r2SCAN gives LiZnBO<sub>3</sub> (#2) a density of 3.67 g/cm³, an energy above competing phases of -3 meV/atom and a cohesive energy of 5.22 eV/atom.